* reaction Al(C2H5)2(Cp)* → Al(C2H5)2* + (Cp)* on Al-terminated γ-TiAl(110): RPBE//rev-vdW-DF2 (remark: no saddle was found on the path; a reactant or product has no intact minimum; further bonds break past the saddle) peak energy of the proposed reaction pathway with respect to the gaseous reactant 0.46 eV
* the gas-phase reaction MoF6 + H2 → MoHF5 + HF: transition-state theory on ωB97M-V//PBE0-D3(BJ) (remark: not checked against measurements) base-10 logarithm of the per-molecule reaction rate in s⁻¹ at 200 °C and p(co-reactant) = 100 Pa -14.1, base-10 logarithm of the per-molecule reaction rate in s⁻¹ at 300 °C and p(co-reactant) = 100 Pa -10.8, base-10 logarithm of the per-molecule reaction rate in s⁻¹ at 400 °C and p(co-reactant) = 100 Pa -8.5